MgO (magnesium monoxide), potassium substitutional on magnesium (KMg)
functional: DD-RSH-CAM
remark: the host's gap may be too wide; this method missed its lab check
(+/0) donor level above the valence band: 1.52 eV
(+/0) donor level below the conduction band: 7.00 eV

aqueous-phase scission of the silicon–oxygen bond in Si(OH)2F-OSi(OH)3 (a molecular model for SiO2) by HF, 1 further explicit water, etchant at 1 mol/L, an alternative to the lowest path found, associative path
functional: DLPNO-CCSD(T)/CBS//B3LYP-D4 plus ωB97M-V/SMD solvation
remark: this method missed its lab check
Δ‡G at 25 °C (greatest increase from the reactants or any preceding local minimum): 65.8 kJ mol⁻¹

gaseous TaCl4(hfac), name: tetrachloro(hexafluoroacetylacetonato)tantalum
functional: ωB97X-D3(BJ)
maximum Cl-Ta-O angle: 170 degrees
O–Ta–O angle: 79 degrees

amorphous In-Zn-O with In:Zn = 2:1, In atom (bonded to 5 O; 3.67 Å from the defect) at an O vacancy with one H 2.7 Å away (charge -1; as H on metal; the missing O was bonded to 3 In and 1 Zn; the metals nearest to the vacant site are In at 1.5 Å, In at 2.1 Å, Zn at 2.2 Å, In at 2.4 Å and In at 3.7 Å)
functional: LAK on r2SCAN geometries
remark: such values missed their lab check, which had only other elements; a learned potential made the glass; it may ionize in a larger cell; metals trap two of the electrons, and in HSE06 such forms are almost never as stable as charge +1
C_Q (e²qQ/h) of ¹¹⁵In: 213 MHz